Simulation summary

ωB97M-V//r2SCAN+rVV10 predicts that the reaction Al(CH3)2* + F* + CH4(g) → Al(CH3)3* + HF(g) at a top Al atom (originally bonded to 3 O and 3 F) on fluorinated α-Al2O3(0001), with 15.3 F per nm² (1.37 nm² cell) (remark: not checked against measurements) has a reaction energy of the ligand uptake step of 3.62 eV.